First-principles data

* PbO2 [I41/amd, no. 141], +3% (100) biaxial strain: LAK density of states within about 0.2 eV of the Fermi level 0.629 states/eV per atom
* Sr2Rh4CuSb3 [P-4m2, no. 115]: SG4 density of states within about 0.2 eV of the Fermi level 0.622 states/eV per atom
* VTaMoIr [F-43m]: r²SCAN+SOC density of states within about 0.2 eV of the Fermi level 0.858 states/eV per atom
* MoCrPt6 [P4/mmm], +3% biaxial strain in the (100) plane: BEEF-vdW density of states within about 0.2 eV of the Fermi level 0.859 states/eV per atom, spin polarisation near the Fermi level 43.59 %, largest spin moment on one atom 3.282 μB
* TaRh5 [Cmmm, no. 65]: LDA density of states within about 0.2 eV of the Fermi level 0.828 states/eV per atom
* La2Pt3Ag3 [Amm2, no. 38], constrained to the La2Pt3Hg3 lattice: optB88-vdW density of states within about 0.2 eV of the Fermi level 0.515 states/eV per atom
* Nb2W2CN2 [Imm2, no. 44]: r²SCAN density of states within about 0.2 eV of the Fermi level 0.330 states/eV per atom
* Pt2AgAuGa4 [Pm, no. 6], +2% (010) biaxial strain: r²SCAN+SOC density of states within about 0.2 eV of the Fermi level 0.224 states/eV per atom, mean in-plane stress, positive in tension 2.468 GPa
* InNbCN [P-6m2, no. 187]: r²SCAN density of states within about 0.2 eV of the Fermi level 0.524 states/eV per atom
* TiMoPd4 [C2/m, no. 12]: HLE17 density of states within about 0.2 eV of the Fermi level 0.698 states/eV per atom
* Pb3Zn2Te5 [R-3m], on the lattice of Pb3Cd2Te5: GGA-PBEsol density of states within about 0.2 eV of the Fermi level 0.126 states/eV per atom
* CoIrAgCu [Pmm2]: HSE12s (remark: doubtful: it relaxed to a cell whose proportions differ from the given one's by over 8%) density of states within about 0.2 eV of the Fermi level 0.262 states/eV per atom, spin polarisation near the Fermi level -12.54 %, largest spin moment on one atom 2.719 μB
* HfWZr2Si4 [Pmm2, no. 25], constrained to the HfWTi2Si4 lattice: HSE06 density of states within about 0.2 eV of the Fermi level 0.400 states/eV per atom
* Ir2AgCuAl6 [P3m1, no. 156], constrained to the Ni2AgCuAl6 lattice: LDA density of states within about 0.2 eV of the Fermi level 0.251 states/eV per atom
* CrIr3Ru2 [Amm2, no. 38]: LDA density of states within about 0.2 eV of the Fermi level 0.770 states/eV per atom
* AlB2-type NbB2 [P6/mmm, no. 191], +3.6% (10-10) biaxial strain: WC density of states within about 0.2 eV of the Fermi level 0.383 states/eV per atom, mean Fermi velocity 7.554 10⁵ m/s, energy relative to the unstrained cell 44.03 meV/atom, mean in-plane stress, positive in tension 20.16 GPa